CaNiGa3Ge (space group I4mm); DFT (r2SCAN); Ca-3d N(E_F) per eV per Ca atom 0.23; Ni-3d N(E_F) per eV per Ni atom 0.37; Ga-4s N(E_F) per eV per Ga atom 0.059; Ga-4p N(E_F) per eV per Ga atom 0.23; Ge-4s N(E_F) per eV per Ge atom 0.049; Ge-4p N(E_F) per eV per Ge atom 0.23
CaZrNi2 (space group P4/mmm); DFT (r2SCAN); Ca-3d N(E_F) per eV per Ca atom 0.39; Zr-4d N(E_F) per eV per Zr atom 0.79; Ni-3d N(E_F) per eV per Ni atom 0.40
Sc2CoPt (space group P4/mmm); DFT (r2SCAN); Sc-3d N(E_F) per eV per Sc atom 0.33; Co-3d N(E_F) per eV per Co atom 0.10; Pt-5d N(E_F) per eV per Pt atom 0.12
Sc6SiSe2S3 (space group C2/m); DFT (r2SCAN); Sc-3d N(E_F) per eV per Sc atom 0.74; Si-3p N(E_F) per eV per Si atom 0.080; Se-4p N(E_F) per eV per Se atom 0.067; S-3p N(E_F) per eV per S atom 0.045
ThNi2 (space group P6/mmm); DFT (r2SCAN); Th-6d N(E_F) per eV per Th atom 0.96; Th-5f N(E_F) per eV per Th atom 0.24; Ni-3d N(E_F) per eV per Ni atom 0.77
Y2Pt4InAl3 (space group P-4m2); DFT (r2SCAN); Y-4d N(E_F) per eV per Y atom 0.82; Pt-5d N(E_F) per eV per Pt atom 0.23; In-5s N(E_F) per eV per In atom 0.041; In-5p N(E_F) per eV per In atom 0.69; Al-3p N(E_F) per eV per Al atom 0.48
SrAu9Bi2 (space group R-3m); DFT (r2SCAN); Sr-4d N(E_F) per eV per Sr atom 0.41; Au-5d N(E_F) per eV per Au atom 0.085; Bi-6s N(E_F) per eV per Bi atom 0.032; Bi-6p N(E_F) per eV per Bi atom 0.66
YMg2Ga4 (space group C2/c); DFT (r2SCAN); Y-4d N(E_F) per eV per Y atom 0.75; Ga-4s N(E_F) per eV per Ga atom 0.077; Ga-4p N(E_F) per eV per Ga atom 0.38